First-principles data

an isolated pair of neutral Ca and Hf atoms, lowest electronic state found, relative to the separate atoms by scalar-relativistic LDA (remark: not checked against measurements; lacks spin-orbit coupling, which matters here) → interaction energy at a separation of 1.6 Å 10.33 eV, interaction energy at a separation of 1.8 Å 3.927 eV, interaction energy at a separation of 2 Å 1.144 eV, interaction energy at a separation of 2.2 Å 0.109 eV, interaction energy at a separation of 2.4 Å -0.422 eV, interaction energy at a separation of 2.6 Å -0.894 eV
two-atom system of uncharged Cu and Ir in free space, lowest electronic state found, relative to the separated-atom limit by scalar-relativistic PBE0 (remark: not checked against measurements; lacks spin-orbit coupling, which matters here) → interaction energy at a separation of 1.6 Å 7.603 eV, interaction energy at a separation of 1.8 Å 1.241 eV, interaction energy at a separation of 2 Å -1.271 eV, interaction energy at a separation of 2.2 Å -2.076 eV
two-atom system of uncharged Li and Ar in free space, lowest electronic state found, relative to the separated-atom limit by scalar-relativistic LDA (remark: not checked against measurements) → interaction energy at a separation of 0.05 Å 11047.8 eV, interaction energy at a separation of 0.07 Å 7054.4 eV, interaction energy at a separation of 0.1 Å 4205.4 eV, interaction energy at a separation of 0.125 Å 2970.0 eV, interaction energy at a separation of 0.15 Å 2208.2 eV, interaction energy at a separation of 0.2 Å 1357.1 eV
an isolated pair of neutral V and I atoms, lowest electronic state found, relative to the separate atoms by scalar-relativistic CCSD(T) (remark: not checked against measurements) → interaction energy at a separation of 1.5 Å 22.92 eV, interaction energy at a separation of 1.6 Å 14.53 eV, interaction energy at a separation of 1.8 Å 4.786 eV, interaction energy at a separation of 2 Å 0.170 eV
two-atom system of uncharged Pd and Xe in free space, lowest electronic state found, relative to the separated-atom limit by scalar-relativistic r2SCAN (remark: not checked against measurements) → interaction energy at a separation of 2.4 Å -0.532 eV
two-atom system of uncharged H and Pt in free space, lowest electronic state found, relative to the separated-atom limit by scalar-relativistic MP2 (remark: not checked against measurements) → interaction energy at a separation of 0.07 Å 8430.8 eV, interaction energy at a separation of 0.1 Å 4795.3 eV, interaction energy at a separation of 0.125 Å 3275.3 eV, interaction energy at a separation of 0.15 Å 2337.1 eV, interaction energy at a separation of 0.2 Å 1294.4 eV, interaction energy at a separation of 0.25 Å 788.1 eV
two-atom system of uncharged S and Hf in free space, lowest electronic state found, relative to the separated-atom limit by scalar-relativistic Hartree-Fock (remark: not checked against measurements) → interaction energy at a separation of 0.25 Å 10670.2 eV, interaction energy at a separation of 0.3 Å 6780.3 eV, interaction energy at a separation of 0.35 Å 4530.7 eV, interaction energy at a separation of 0.4 Å 3143.1 eV, interaction energy at a separation of 0.45 Å 2227.3 eV, interaction energy at a separation of 0.5 Å 1597.7 eV
two-atom system of uncharged Se and Ba in free space, lowest electronic state found, relative to the separated-atom limit by scalar-relativistic CCSD(T) (remark: not checked against measurements) → interaction energy at a separation of 1.3 Å 75.04 eV, interaction energy at a separation of 1.4 Å 51.21 eV, interaction energy at a separation of 1.5 Å 34.58 eV, interaction energy at a separation of 1.6 Å 23.22 eV, interaction energy at a separation of 1.8 Å 9.460 eV, interaction energy at a separation of 2 Å 2.337 eV
an isolated pair of neutral V and Te atoms, lowest electronic state found, relative to the separate atoms by scalar-relativistic Hartree-Fock (remark: not checked against measurements) → interaction energy at a separation of 1.3 Å 53.53 eV, interaction energy at a separation of 1.4 Å 36.51 eV, interaction energy at a separation of 1.5 Å 24.96 eV, interaction energy at a separation of 1.6 Å 17.19 eV, interaction energy at a separation of 1.8 Å 7.248 eV, interaction energy at a separation of 2 Å 2.373 eV
two-atom system of uncharged K and Rh in free space, lowest electronic state found, relative to the separated-atom limit by scalar-relativistic CCSD(T) (remark: not checked against measurements) → interaction energy at a separation of 1.4 Å 17.12 eV, interaction energy at a separation of 1.5 Å 10.11 eV, interaction energy at a separation of 1.6 Å 5.666 eV, interaction energy at a separation of 1.8 Å 1.318 eV, interaction energy at a separation of 2 Å -0.045 eV
an isolated pair of neutral Na and Cd atoms, lowest electronic state found, relative to the separate atoms by scalar-relativistic PBE0 (remark: not checked against measurements) → interaction energy at a separation of 1.1 Å 61.87 eV, interaction energy at a separation of 1.2 Å 40.18 eV, interaction energy at a separation of 1.3 Å 26.60 eV, interaction energy at a separation of 1.4 Å 18.05 eV, interaction energy at a separation of 1.5 Å 12.52 eV, interaction energy at a separation of 1.6 Å 8.851 eV
two-atom system of uncharged Mg and Ca in free space, lowest electronic state found, relative to the separated-atom limit by scalar-relativistic LDA (remark: not checked against measurements) → interaction energy at a separation of 0.9 Å 101.2 eV, interaction energy at a separation of 1 Å 71.76 eV, interaction energy at a separation of 1.1 Å 50.27 eV, interaction energy at a separation of 1.2 Å 34.53 eV, interaction energy at a separation of 1.3 Å 23.88 eV, interaction energy at a separation of 1.4 Å 16.87 eV
an isolated pair of neutral Se and W atoms, lowest electronic state found, relative to the separate atoms by scalar-relativistic r2SCAN (remark: not checked against measurements; lacks spin-orbit coupling, which matters here) → interaction energy at a separation of 1 Å 195.0 eV, interaction energy at a separation of 1.1 Å 124.2 eV, interaction energy at a separation of 1.2 Å 79.98 eV, interaction energy at a separation of 1.3 Å 50.91 eV, interaction energy at a separation of 1.4 Å 30.97 eV, interaction energy at a separation of 1.5 Å 17.92 eV
two-atom system of uncharged S and Zr in free space, lowest electronic state found, relative to the separated-atom limit by scalar-relativistic MP2 (remark: not checked against measurements; less sure, as one determinant describes the pair poorly) → interaction energy at a separation of 1.1 Å 74.64 eV, interaction energy at a separation of 1.2 Å 47.47 eV
an isolated pair of neutral Nb and Ag atoms, lowest electronic state found, relative to the separate atoms by scalar-relativistic r2SCAN (remark: not checked against measurements) → interaction energy at a separation of 0.7 Å 945.7 eV, interaction energy at a separation of 0.8 Å 555.8 eV, interaction energy at a separation of 0.9 Å 331.0 eV, interaction energy at a separation of 1 Å 202.9 eV, interaction energy at a separation of 1.1 Å 127.7 eV, interaction energy at a separation of 1.2 Å 81.86 eV
two-atom system of uncharged Li and I in free space, lowest electronic state found, relative to the separated-atom limit by scalar-relativistic r2SCAN (remark: not checked against measurements) → interaction energy at a separation of 1.4 Å 7.638 eV, interaction energy at a separation of 1.5 Å 4.196 eV, interaction energy at a separation of 1.6 Å 1.657 eV, interaction energy at a separation of 1.8 Å -1.495 eV, interaction energy at a separation of 2 Å -3.020 eV
an isolated pair of neutral Ti and Te atoms, lowest electronic state found, relative to the separate atoms by scalar-relativistic ωB97M-V (remark: not checked against measurements) → interaction energy at a separation of 2 Å -0.364 eV, interaction energy at a separation of 2.2 Å -2.341 eV
an isolated pair of neutral Cu and In atoms, lowest electronic state found, relative to the separate atoms by scalar-relativistic PBE0 (remark: not checked against measurements) → interaction energy at a separation of 0.3 Å 8847.7 eV, interaction energy at a separation of 0.35 Å 5938.2 eV, interaction energy at a separation of 0.4 Å 4140.0 eV, interaction energy at a separation of 0.45 Å 2986.6 eV, interaction energy at a separation of 0.5 Å 2136.1 eV, interaction energy at a separation of 0.6 Å 1129.6 eV
an isolated pair of neutral Li and Sb atoms, lowest electronic state found, relative to the separate atoms by scalar-relativistic LDA (remark: not checked against measurements) → interaction energy at a separation of 0.35 Å 890.4 eV, interaction energy at a separation of 0.4 Å 634.1 eV, interaction energy at a separation of 0.45 Å 467.4 eV, interaction energy at a separation of 0.5 Å 354.5 eV, interaction energy at a separation of 0.6 Å 213.9 eV, interaction energy at a separation of 0.7 Å 131.2 eV
an isolated pair of neutral Al and Cs atoms, lowest electronic state found, relative to the separate atoms by scalar-relativistic PBE0 (remark: not checked against measurements) → interaction energy at a separation of 2 Å 4.618 eV, interaction energy at a separation of 2.2 Å 2.153 eV, interaction energy at a separation of 2.4 Å 0.802 eV, interaction energy at a separation of 2.6 Å 0.054 eV, interaction energy at a separation of 2.8 Å -0.339 eV
two-atom system of uncharged Nb and Xe in free space, lowest electronic state found, relative to the separated-atom limit by scalar-relativistic LDA (remark: not checked against measurements) → interaction energy at a separation of 0.35 Å 8495.8 eV, interaction energy at a separation of 0.4 Å 5836.6 eV, interaction energy at a separation of 0.45 Å 4197.3 eV, interaction energy at a separation of 0.5 Å 3124.3 eV, interaction energy at a separation of 0.6 Å 1798.3 eV, interaction energy at a separation of 0.7 Å 1045.8 eV
an isolated pair of neutral Y and Ag atoms, lowest electronic state found, relative to the separate atoms by scalar-relativistic PBE0 (remark: not checked against measurements) → interaction energy at a separation of 0.3 Å 10842.7 eV, interaction energy at a separation of 0.35 Å 7410.4 eV, interaction energy at a separation of 0.4 Å 5207.2 eV, interaction energy at a separation of 0.45 Å 3666.5 eV, interaction energy at a separation of 0.5 Å 2663.1 eV, interaction energy at a separation of 0.6 Å 1518.4 eV
two-atom system of uncharged Ge and Bi in free space, lowest electronic state found, relative to the separated-atom limit by scalar-relativistic MP2 (remark: not checked against measurements; lacks spin-orbit coupling, which matters here) → interaction energy at a separation of 1.8 Å 4.119 eV, interaction energy at a separation of 2 Å -0.232 eV, interaction energy at a separation of 2.2 Å -1.900 eV
two-atom system of uncharged Mn and Ni in free space, lowest electronic state found, relative to the separated-atom limit by scalar-relativistic Hartree-Fock (remark: not checked against measurements) → interaction energy at a separation of 0.6 Å 584.9 eV, interaction energy at a separation of 0.7 Å 324.5 eV, interaction energy at a separation of 0.8 Å 191.9 eV, interaction energy at a separation of 0.9 Å 118.3 eV, interaction energy at a separation of 1 Å 74.85 eV, interaction energy at a separation of 1.1 Å 49.67 eV